Within r2SCANh, kesterite Ag2ZnSiS4 is found to have a V/N of 20.8 Å3/atom.
Within r2SCAN, La3GaO6 (space group Cmc2_1) is found to have a volumetric mass density of 6.12 g/cc, a decomposition energy ΔE_d (compound minus competing phases) of -7 meV per atom and an E_coh of 6.50 eV per atom.
Mo3N4 (space group Pbcn) was studied in r2SCAN, where its FM stabilisation energy against the most favourable competing order equals -98 meV per magnetic atom.
Cu2Si2O7 (space group R3) was studied in r2SCAN+U, where its formation enthalpy equals -1.82 eV per atom.
Within PBEsol+DMFT at 600 K with a fixed double counting, Ti3Mo13 (space group Amm2) is found to have a magnetic-ion PDOS normalized to the total DOS at the poorer DMFT gap edge (0 when the gap is absent or determined by a wide band) of 0.00 %.
Within r2SCAN, L12 CoNi3 (space group Pm-3m) is found to have a modulus of rigidity (G) of 92 GPa and a Young's modulus of 241 GPa.
Within r2SCAN+rVV10, NbVO4F2 (space group P1) is found to have a volumetric mass density of 4.06 g/cc, a decomposition energy ΔE_d (compound minus competing phases) of 16 meV per atom and an E_coh of 6.00 eV per atom.
PdRu2O4 (space group Pm) was studied in r2SCAN, where its magnetic moment equals 0.04 Bohr magnetons per atom.
LaPdBi (space group P6_3mc) was studied in r2SCAN, where its magnetic moment equals 0.00 Bohr magnetons per atom.
FeNi2Ge3 (space group Pnma) (double counting: fixed, bands: r2scan, kelvin: 600) was studied in r2SCAN+DMFT at 600 K with a fixed double counting, where its magnetic-ion PDOS normalized to the total DOS at the poorer DMFT gap edge (0 when the gap is absent or determined by a wide band) equals 0.00 %.
Within r2SCAN, MgZnNiPtS4 (space group P4_2nm) is found to have a magnetic moment of 0.00 Bohr magnetons per atom.
BaCa2O3 (space group P-3m1) was studied in r2SCAN, where its volumetric mass density equals 4.58 g/cc, its decomposition energy ΔE_d (compound minus competing phases) equals 88 meV per atom and its E_coh equals 5.43 eV per atom.
Gd4O5 (space group I4cm) was studied in r2SCAN (remark: the magnetic order is undecided), where its magnetic moment equals 2.44 Bohr magnetons per atom.
Within r2SCAN+rVV10, Y2Cr2S5 (space group Pbca) is found to have a magnetic moment of 0.00 Bohr magnetons per atom.
Mn3CuPo4 (space group P4/nmm) was studied in r2SCAN, where its magnetic moment equals 0.00 Bohr magnetons per atom.
Within r2SCAN, BaBiSnF7 (space group P4/nmm) is found to have a formation enthalpy of -2.96 eV per atom.